{"formula": "dissociative attachment process e + HfCl3(O2CH) → Cl + HfCl2(O2CH)⁻ in the gas phase", "xc": "ωB97M-V//ωB97X-D3(BJ)", "remark": "not checked against measurements", "thermochemical threshold energy at 0 K [eV]": 3.99}
{"formula": "gas-phase dissociative ionization e⁻ + Nb(NMe2) → Nb + NMe2⁺ + 2 e⁻", "xc": "PBE0-D3(BJ)//ωB97X-D3(BJ)", "remark": "not checked against measurements; a ground state's spin is unsure; the ion is taken intact, though it has a lower isomer", "thermochemical threshold energy at 0 K [eV]": 12.06}
{"formula": "gas-phase electron-impact dissociative ionization e + ZrCl3(OSiH3) → ZrCl2(OSiH3)⁺ + Cl + 2e", "xc": "CCSD(T)//ωB97X-D3(BJ)", "remark": "not checked against measurements", "thermochemical threshold energy at 0 K [eV]": 12.30}
{"formula": "PH3⁺ + Mo(CO)3 + 2e⁻ fragmentation channel of gas-phase Mo(CO)3(PH3) under electron impact", "xc": "r2SCAN-D4//ωB97X-D3(BJ)", "remark": "not checked against measurements", "thermochemical threshold energy at 0 K [eV]": 10.96}
{"formula": "the gas-phase ion-pair formation e⁻ + TiF4(PH3) → TiF4⁻ + PH3⁺ + e⁻", "xc": "r2SCAN-D4//ωB97X-D3(BJ)", "remark": "not checked against measurements", "thermochemical threshold energy at 0 K [eV]": 8.74}
{"formula": "dissociative electron capture by gaseous SiH2Br to give SiHBr + H⁻", "xc": "CCSD(T)//ωB97X-D3(BJ)", "remark": "not checked against measurements", "thermochemical threshold energy at 0 K [eV]": 1.76}
{"formula": "gas-phase dissociative ionization e⁻ + InH(NEtMe) → InH⁺ + NEtMe + 2 e⁻", "xc": "PBE0-D3(BJ)//ωB97X-D3(BJ)", "remark": "not checked against measurements", "thermochemical threshold energy at 0 K [eV]": 8.97}
{"formula": "gas-phase ion-pair formation e⁻ + MoCp2H → MoCp2⁺ + H⁻ + e⁻", "xc": "ωB97M-V//ωB97X-D3(BJ)", "remark": "not checked against measurements", "thermochemical threshold energy at 0 K [eV]": 7.71}
{"formula": "the gas-phase dissociative ionization e⁻ + SiFClI → SiFCl⁺ + I + 2 e⁻", "xc": "B2GP-PLYP-D3(BJ)//ωB97X-D3(BJ)", "remark": "not checked against measurements", "thermochemical threshold energy at 0 K [eV]": 11.33}
{"formula": "the gas-phase dissociative ionization e⁻ + CHF2CF2CHF2 → CHF2CFCHF2⁺ + F + 2 e⁻", "case": "parent molecule: 1,1,2,2,3,3-hexafluoropropane", "xc": "r2SCAN-D4//ωB97X-D3(BJ)", "thermochemical threshold energy at 0 K [eV]": 14.33}
{"formula": "gas-phase dissociative electron attachment e⁻ + Mg(NH2)(NEt2) → Mg(NH2)⁻ + NEt2", "xc": "PBE0-D3(BJ)//ωB97X-D3(BJ)", "remark": "not checked against measurements", "thermochemical threshold energy at 0 K [eV]": 1.84}
{"formula": "dissociative electron capture by gaseous MoO2S to give MoOS + O⁻", "xc": "ωB97M-V//ωB97X-D3(BJ)", "remark": "not checked against measurements; unsure, as CCSD(T) disagrees", "thermochemical threshold energy at 0 K [eV]": 4.14}
{"formula": "dissociative electron capture by gaseous WCl5(AsH3) to give WCl4(AsH3) + Cl⁻", "xc": "ωB97M-V//ωB97X-D3(BJ)", "remark": "not checked against measurements", "thermochemical threshold energy at 0 K [eV]": -1.08}
{"formula": "gas-phase DEA channel CH2(SiH3)2 + e⁻ → CH2SiH3⁻ + SiH3", "case": "parent molecule: 1,3-disilapropane", "xc": "CCSD(T)//ωB97X-D3(BJ)", "remark": "not checked against measurements", "thermochemical threshold energy at 0 K [eV]": 2.69}
{"formula": "F⁻ + LuF2⁺ ion-pair channel of gas-phase LuF3 under electron impact", "xc": "ωB97M-V//ωB97X-D3(BJ)", "remark": "not checked against measurements", "thermochemical threshold energy at 0 K [eV]": 10.09}
{"formula": "gas-phase dissociative ionization e⁻ + InEt2 → InEt + C2H5⁺ + 2 e⁻", "xc": "B2GP-PLYP-D3(BJ)//ωB97X-D3(BJ)", "remark": "not checked against measurements", "thermochemical threshold energy at 0 K [eV]": 8.93}